Computed values

Calculations on Ti on Hf's site next to interstitial H in HfZrO4 in Pc (polar orthorhombic phase, Hf and Zr in alternate (001) planes, charge -3, C1 symmetry, local vibrational mode: the 3rd highest of 3) with HSE06 at r2SCAN's lattice yield an ω_harm of 1077 cm^-1.
With r2SCAN+rVV10, we obtain for the band of the bend of CH bonded to two C and three Mo (mixed with the bend of CH bonded to two C and two Mo; bend of CH bonded to two C, Mo and Pt; the highest in wavenumber of 4 such; 4 modes per cell) at the reacting site after the step Pt(MeCp)Me3 → Pt(MeCp)Me2* + Me* on bare Mo(110) (1.1 nm² cell) (remark: such values missed their lab check in r2SCAN+rVV10; other bonds also changed, which the equation doesn't show; the product may have lower forms) an intensity-weighted ⟨ν̃_harm⟩ of 1170 cm^-1 and a harmonic wavenumber after deuteration (H → D) of 1008 cm^-1.
With rev-vdW-DF2, we obtain for the band of the skeletal bend at Hf bonded to six O (mixed with the skeletal bend at Hf bonded to Cl and six O; antisymmetric Hf-O stretch of OH bonded to two Hf; one mode per cell) at the reacting site after the step O-H* + O-HfCl3* → (O)2HfCl2* + HCl (earlier: HfCl4 binds at O-H and loses Cl as HCl) on amorphous HfO2 with 6.7 OH/nm² (1.2 nm² cell) (remark: such values missed their lab check in r2SCAN+rVV10; one small patch, and a learned potential made the glass; the product may have lower forms; less sure, as it couples to atoms that were held) a harmonic vibrational wavenumber ν̃ of 383 cm^-1.
Calculations on the band of the bend of OH bonded to two Al (mixed with the bend of OH bonded to two Al and Zn; the 4th highest in wavenumber of 4 such; one mode per cell) at the reacting site after the step O-SiMe3* + ZnEt2 → O-ZnEt* + SiMe3Et (earlier: SiMe3(NMe2) binds at O-H and loses NMe2 as HNMe2) on surface-hydroxylated α-Al2O3(0001) with bridge-bonded OH at an areal density of 15.3 nm⁻² (1.4 nm² cell) with r2SCAN+rVV10 (remark: such values missed their lab check in r2SCAN+rVV10; the product may have lower forms; less sure, as it couples to atoms that were held) yield a harmonic vibrational wavenumber ν̃ of 648 cm^-1.
Calculations on the band of the O-H stretch of OH bonded to Si (2 modes per cell) at the reacting site before the step O-SiMe3* + [AlMe2(OiPr)]2 → O-Al2Me3(OiPr)2* + SiMe4 (earlier: SiMe3(NMe2) binds at O-H and loses NMe2 as HNMe2) on α-cristobalite SiO2(101) with a single-silanol density of 4.9 nm⁻² (1.6 nm² cell) with rev-vdW-DF2 (remark: such values missed their lab check in r2SCAN+rVV10) yield an intensity-weighted ⟨ν̃_harm⟩ of 3643 cm^-1.
Calculations on the band of the bend of OH bonded to Ga and In (one mode per cell) at the reacting site before the step O-H* + O-Si(SiCl3)Cl2* → (O)2Si(SiCl3)Cl* + HCl (earlier: Si2Cl6 binds at O-H and loses Cl as HCl; SiCl3 = trichlorosilyl) on amorphous InGaZnO4 with 6.9 OH per nm² (1.2 nm² cell) with PBEsol (remark: such values missed their lab check in r2SCAN+rVV10; one small patch, and a learned potential made the glass) yield a harmonic vibrational wavenumber ν̃ of 961 cm^-1.
With r2SCAN+rVV10, we obtain for the band of the Si-H stretch of SiH bonded to three Si (one mode per cell) at the reacting site before the step H* + H* → H2(g) (at neighbouring atoms of two dimers in one row (Si-H and Sn-H)) on H-terminated Si(001)-(2×1) (2.4 nm² cell) a harmonic vibrational wavenumber ν̃ of 2154 cm^-1, a Morse estimate of the anharmonic vibrational wave number of 2073 cm^-1 and a harmonic wavenumber after deuteration (H → D) of 1550 cm^-1.
With r2SCAN, we obtain for N on O's site next to Na on Mg's site in MgO in Fm-3m (charge +4, Cs symmetry, local vibrational mode: the 3rd highest of 3) (remark: its lab check passed, but had no case like this) an ω_harm of 779 cm^-1 and a harmonic vibrational frequency with the defect's ¹⁴N replaced by ¹⁵N of 765 cm^-1.
With r2SCAN, we obtain for the vacancy–H complex (V_Ge–H_i) in alpha-quartz GeO2 (charge 0, C1 symmetry, local vibrational mode: the 4th highest of 4, mostly of atoms other than the defect's H and O, in a phonon gap) (remark: its lab check passed, but had no case like this) an ω_harm of 378 cm^-1 and a harmonic vibrational frequency with ¹⁸O substituted for ¹⁶O at the defect O atom of 377 cm^-1.
Calculations on the band of the Si-N stretch of NH2 bonded to Si (the higher in wavenumber of 2 such; 2 modes per cell) at the reacting site after the step N-H* + Hf(NEtMe)4 → N-Hf(NEtMe)3* + HNEtMe on NH2/NH-terminated β-Si3N4(0001) (6.0 NH2 nm⁻², 6.0 NH nm⁻²) (1.5 nm² cell) with PBEsol (remark: such values missed their lab check in r2SCAN+rVV10; the product may have lower forms) yield an intensity-weighted ⟨ν̃_harm⟩ of 842 cm^-1.
Calculations on the C–O complex (CSi–OC) in 3C-SiC in #216 (3C polytype, charge +1, C3v symmetry, local vibrational mode: the 2nd highest of 2, mostly of atoms other than the defect's C and O, 2-fold degenerate, in a phonon gap) with HSE06 at r2SCAN's lattice (remark: its lab check passed, but had no case like this) yield an ω_harm of 713 cm^-1.
Calculations on a loss peak (mostly the Si-H stretch of SiH bonded to three Rh) in the infrared difference spectrum (after less before, reacting groups only, field normal to the surface, 20 cm-1 line width) of the step SiH3* → SiH2* + H* (earlier: SiH4 dissociates at its bond to H) on pristine Rh(111) (1.0 nm² cell) with r2SCAN+rVV10 (remark: such values missed their lab check in r2SCAN+rVV10; two H had left the Si atom beforehand, which the equation doesn't show; the product may have lower forms) yield a harmonic vibrational wavenumber ν̃ of 2167 cm^-1.
With r2SCAN+rVV10, we obtain for the band of the bend of IrH bonded to 9 Ir (the higher in wavenumber of 2 such; one mode per cell) at the reacting site after the step H2 → H* + H* (H2 dissociates at a bond to H) on pristine Ir(111) (1.0 nm² cell) (remark: such values missed their lab check in r2SCAN+rVV10; the product may have lower forms) a harmonic vibrational wavenumber ν̃ of 461 cm^-1 and a harmonic wavenumber after deuteration (H → D) of 327 cm^-1.
With RPBE, we obtain for the C–C complex (CS–CS) in 2H-WS2 in #194 (2H polytype, at the measured lattice, charge -2, D3h symmetry, local vibrational mode: the 3rd highest of 5, shared by the defect's C and C) an ω_harm of 641 cm^-1.
Calculations on the band of the C-H stretch of CH3 bonded to N (the 2nd highest in wavenumber of 3 such; one mode per cell) at the reacting site after the step SiMe3(NMe2) → SiMe3* + NMe2* on uncovered hexagonal La2O3(0001) (1.2 nm² cell) with rev-vdW-DF2 (remark: such values missed their lab check in r2SCAN+rVV10; the product may have lower forms) yield a harmonic vibrational wavenumber ν̃ of 2779 cm^-1.
With PBEsol, we obtain for the band of the Hf-O stretch of O bonded to Hf and three Zr (mixed with the Zr-O stretch of O bonded to Hf and three Zr; Zr-O stretch of O bonded to Hf and Zr; one mode per cell) at the reacting site before the step O-HfCl3* + H2O → O-HfCl2(OH)* + HCl (earlier: HfCl4 binds at O-H and loses Cl as HCl) on hydroxylated (-111) surface of monoclinic ZrO2 with 4.5 bridging OH groups per nm² (1.3 nm² cell) (remark: such values missed their lab check in r2SCAN+rVV10; less sure, as it couples to atoms that were held) a harmonic vibrational wavenumber ν̃ of 521 cm^-1.
Calculations on the band of the C-C stretch of CH bonded to two C (mixed with the bend of CH bonded to two C; the highest in wavenumber of 4 such; one mode per cell) at the reacting site after the step RuCp2 → Ru(C5H5)* + C5H5* on bare Al(111) (1.1 nm² cell) with rev-vdW-DF2 (remark: such values missed their lab check in r2SCAN+rVV10; the product may have lower forms) yield a harmonic vibrational wavenumber ν̃ of 1434 cm^-1.
With r2SCAN, we obtain for the N–Si complex (NP–SiIn) in zincblende InP in #216 (charge +1, C3v symmetry, local vibrational mode: the 5th highest of 6, in a phonon gap) (remark: its lab check passed, but had no case like this) an ω_harm of 216 cm^-1, a harmonic frequency with the defect's ²⁸Si replaced by ³⁰Si of 214 cm^-1 and a harmonic vibrational frequency with the defect's ¹⁴N replaced by ¹⁵N of 215 cm^-1.
Calculations on the B–S complex (BGe–SGe) in α-Ge (at the measured lattice, charge +1, C3v symmetry, local vibrational mode: the 2nd highest of 2) with PBEsol yield an ω_harm (64-site cell, 1 k-point) of 299 cm^-1.
Calculations on the As–Be complex (AsN–BeGa) in wurtzite GaN (charge +1, Cs symmetry, local vibrational mode: the 2nd highest of 7) with r2SCAN (remark: the structure may be metastable in r2SCAN; the structure changed as it relaxed; may lie within the host's longitudinal optical band) yield an ω_harm of 750 cm^-1.